1. reduced-density amorphous InGaZnO4 (ρ = 4.75 g cm⁻³), In atom (with a share of the trapped electrons; neighbours O at 2.12, 2.17, 2.20 and 2.57 Å; nearest metal Ga at 2.95 Å; 1.68 Å from the defect) at an O vacancy (charge 0; the missing O was bonded to 1 In, 1 Ga and 1 Zn; nearest metals In at 1.7 Å, Ga at 1.7 Å, Zn at 2.4 Å, Ga at 3.0 Å and Zn at 3.7 Å): LAK on r2SCAN geometries (remark: such values missed their lab check, which had only other elements; a learned potential made the glass) quadrupole coupling C_Q of ¹¹⁵In -257 MHz, field-gradient asymmetry η 0.33